First-principles data

DFT (r2SCAN) run on Cl hopping along the Ir/TiN coincidence interface (Ir(111) ∥ TiN(111), Ti-terminated), commensurate 16:13 interface supercell, rotated 13.9°, TiN strained 0.8%/0.8% (remark: this method missed its lab check; an idealized interface) finished: migration energy of the Cl–vacancy pair on Ir sites along [-101] = 3.83 eV, migration energy of the Cl–vacancy pair on Ir sites along [1-21] = 3.83 eV, Cl interstitial/interstitialcy migration energy, [-101] direction = 2.01 eV, Cl interstitial/interstitialcy migration energy, [1-21] direction = 2.01 eV